gas-phase dissociative ionization e⁻ + InMe3(NCMe) → InMe2(NCMe) + CH3⁺ + 2 e⁻, NCMe: acetonitrile | B2GP-PLYP-D3(BJ)//ωB97X-D3(BJ) (remark: not checked against measurements) | thermochemical threshold energy at 0 K: 12.53 eV
amorphous indium-gallium oxide (1:1 In:Ga), Ga atom (bonded to 4 O at 1.81 to 1.88 Å), pristine, quenched model 3 | HSE06 on r2SCAN geometries (remark: such values missed their lab check; a learned potential made the glass) | quadrupole coupling C_Q of ⁷¹Ga: 10.3 MHz
monoclinic HfO2 in P21/c, (N(O) + Va(O)) complex, charge 0, spin 1/2, on the O site with 4 Hf at a mean 2.20 Å and the O site with 3 Hf at a mean 2.08 Å, about C1 symmetry, nucleus: Hf with 6 O at 2.03 to 2.23 Å, with the most spin | HSE06 hybrid DFT | net spin on the atom (in its Voronoi cell): 0.288 electrons | net s spin on the atom (in its PAW sphere): 0.005 electrons | net p spin on the atom (in its PAW sphere): 0.009 electrons | net d spin on the atom (in its PAW sphere): 0.114 electrons
P substituting for Mo at the tetragonal MoSi2(110)/Ti-terminated TiN(111) coincidence interface, 0.71 nm² of interface per solute atom, surface cell ratio 4:9, relative rotation 0.1°, residual TiN strain 0.9% / 0.6% | DFT (PBEsol) (remark: the same calculation in r2SCAN missed its lab check; an idealized interface, with no sites tried inside the TiN; the conductor would break within itself first) | Rice-Wang change in the work of separation per solute atom (negative if embrittling) (solute on the MoSi2 fracture surface): -0.58 eV
Ru(0001)-(2×2) with 0.25 ML of O in hcp sites, surface Ru atom (bonded to 9 Ru, and to N of the adsorbate; 1.2 Å below the adsorbate-free surface's top heavy atom) beside intact adsorbed BuNH2, adsorption density 0.99 nm⁻² | r2SCAN ΔSCF on r2SCAN+rVV10 geometries (remark: its lab check passed, but had no case like this) | core-level Ru 3d5/2 binding energy (from the Fermi level, calibrated to one measured line): 279.70 eV | core-level Ru 3d5/2 binding-energy shift (relative to the substrate's own line): -0.29 eV | initial-state part of the Ru 3d5/2 shift (relative to the substrate's own line): -0.27 eV | final-state (screening) part of the Ru 3d5/2 shift (relative to the substrate's own line): -0.02 eV
In-Ga-Zn oxide (amorphous, 4:1:1 metal atomic ratio), Zn atom (bonded to 4 O; 2.70 Å from the defect) at interstitial H (charge -1; as H on metal; nearest metals Zn at 1.7 Å, Ga at 1.7 Å, Zn at 2.3 Å, Zn at 2.7 Å and Ga at 3.1 Å) | LAK on r2SCAN geometries (remark: such values missed their lab check; a learned potential made the glass; usually not the lowest form at this charge; the sign means little, as η is near 1) | quadrupole coupling C_Q of ⁶⁷Zn: -16.0 MHz
a (100) superlattice of rutile TiO2 and SiO2, 2 and 2 cation planes in turn, stress-free, space group Pmn21, the ideal rutile cell's axes, single domain at 0 K and fixed strain | DFT-LDA (remark: the same calculation in r2SCAN+rVV10 missed its lab check; undoped rutile TiO2 comes out much too soft) | mean static permittivity: 39.2 | static permittivity normal to the layers: 21.0 | static permittivity along a: 21.0 | static permittivity along b: 23.3 | static permittivity along c: 73.3
gaseous SiMeBr, name: bromo(methyl)silicon | ωB97M-V//ωB97X-D3(BJ) (remark: not checked against measurements) | vertical ionization energy: 8.88 eV | adiabatic ionization energy: 8.48 eV | vertical electron affinity: 0.68 eV | adiabatic electron affinity: 0.88 eV | anion vertical detachment energy: 1.03 eV
isobutane adsorbed on α-cristobalite SiO2(101) with 4.9 single silanols per nm², undissociated, 0.61 molecules/nm² | r2SCAN+rVV10 | deformation energy of the surface: 0.01 eV | deformation energy of the adsorbate: 0.01 eV | interaction energy of the deformed adsorbate and surface: -0.38 eV | nonlocal dispersion term of the adsorption energy: -0.24 eV
Si, Te(Si) center | r2SCAN with HSE06 band edges (remark: such peaks were too low in GaN) | emission peak if radiative (hole capture at charge +1): 0.59 eV
gaseous InCl(PH3), name: chloro(phosphine)indium | ωB97M-V//ωB97X-D3(BJ) | change in the cation's energy on relaxing from the neutral's geometry: -0.62 eV | change in the anion's energy on relaxing from the neutral's geometry: -0.12 eV
gas-phase dissociation GaBr3(SMe2)⁻ (in loosely held pieces) → GaBr3⁻ + Me2S | ωB97M-V//ωB97X-D3(BJ) (remark: not checked against measurements) | dissociation energy at 0 K: 0.27 eV